Cd5ZnS3Te3 [Cm], neutral Te-on-Cd antisite (site 4 of 5), 36-atom cell, from the pure elements by PET-OMat-S+D3(BJ) (machine-learned potential) => defect formation energy 2.17 eV